First-principles data

Crystal	Symmetry	System	Method	Remark	Result
Sr3RuO6	#148	(10-11) surface plane, SrO termination above O and, on the other side, O termination above Sr	r²SCAN	-	average surface formation energy 0.80 J/m2; directionally averaged mean tensile surface stress f -0.3 N/m
YCuOSe	#129	oxygen on the selenium site	r2SCAN with HSE06 band edges	further charges may be stable	PL FWHM (300 K, hole capture, initial charge -2) 0.39 eV